First-principles data

r2SCAN run on diamond cubic elemental silicon (space group Fd-3m, #227), N_Si–Pt_Si center, charge +1, C3v symmetry, local vibrational mode: the only one, 2-fold degenerate finished: ν_harm(¹⁵N) − ν_harm(¹⁴N) for isotopic substitution of the defect N = -14.2 1/cm
r2SCAN run on m-hafnium(IV) oxide, C_O–Sn_Hf center, charge +2, at a 3-fold site of O, C1 symmetry, local vibrational mode: the 2nd highest of 3 (remark: its lab check passed, but had no case like this) finished: harmonic isotopic shift Δν relative to ¹²C on ¹³C labeling of the defect's C atom = -23.4 1/cm, harmonic wavenumber shift Δν for ¹⁸O-for-¹⁶O substitution at one oxygen atom 1.39 Å from the defect's carbon = -9.9 1/cm
r2SCAN run on 4H-carborundum, C_Si–Ti_Si center, 4H polytype, charge 0, C1 symmetry, local vibrational mode: the 4th highest of 5 found about its light atoms, mostly of atoms other than the defect's C, in a phonon gap (remark: its lab check passed, but had no case like this; the defect has a further local mode, which wasn't calculated) finished: harmonic isotopic shift Δν relative to ¹²C on ¹³C labeling of the defect's C atom = -1.0 1/cm, ¹²C→¹³C isotope shift of the harmonic frequency for one C atom 1.63 Å from the defect's C = -10.6 1/cm
r2SCAN run on beta-trisilicon tetranitride, Cᵢ, charge +2, Cs symmetry, local vibrational mode: the 2nd highest of 2, in a phonon gap (remark: its lab check passed, but had no case like this; the structure may be metastable in r2SCAN; may lie within the host's longitudinal optical band) finished: harmonic isotopic shift Δν relative to ¹²C on ¹³C labeling of the defect's C atom = -3.3 1/cm